Computed values

formula  symmetry  case  theory  result
InAl$_4$PSb$_4$(100)  I$\bar{4}$  9.6 Å film  HSE12  computed smallest direct gap 1.271 eV
NiV$_2$Se$_4$  -  thin film exposing the (010) face, about 8 Å thick  HSE  electronic density of states near the Fermi level (within about 0.2 eV) 0.341 states/eV per atom
MoCrC  P3m1  neutral missing Cr atom, 27-atom cell, from the pure elements  PET-OMat-S (machine-learned potential)  defect formation enthalpy ΔH$_f$ 2.64 eV
InSbGeTe$_4$  R3m  two-dimensional structure, 1 layer  rev-vdW-DF2  computed band gap 0.38 eV
Ti$_3$Nb$_2$Ru$_5$(101)  P4/mmm  9.0 Å film  r²SCAN+SOC  work function Φ 3.92 eV
CaAlSi(100)  I4$_1$md  12.6 Å film  DFT-LDA  electronic density of states near the Fermi level (within about 0.2 eV) 0.417 states/eV per atom
Mg$_3$Pd$_4$Al$_2$(10$\bar{1}$1)  P$\bar{3}$m1  10.3 Å film  HSE  work function Φ 3.93 eV
MgZn$_2$Se$_3$  I$\bar{4}$m2  Cu dopant on a Mg site, 20% Cu  HSE  computed largest E$_g$ near the Fermi energy 1.812 eV; total spin magnetic moment of the cell 1 μ_B; highest spin magnetic moment among all atomic sites 0.456 μ_B
Sr$_3$ScTa$_2$O$_9$  P$\bar{3}$m1  K dopant on a Sr site (site 2 of 2), 1 in 6  r²SCAN  electronic density of states near the Fermi level (within about 0.4 eV) 0.150 states/eV per atom
Ta$_4$Co$_5$(100)  I4/mmm  16.0 Å film  r²SCAN  electronic density of states near the Fermi level (within about 0.2 eV) 0.870 states/eV per atom
Nb$_2$SSe$_3$  P$\bar{6}$m2  neutral missing Nb atom (site 3 of 3), 36-atom cell  r²SCAN+D3(BJ)  avg. 1NN radial relaxation around the defect (+ outward, − inward) 0.674 Å; maximum atomic displacement in the host lattice 2.021 Å
Nb$_2$CrB$_2$  P4/mbm  -  r²SCAN  heat of formation -0.66 eV atom⁻¹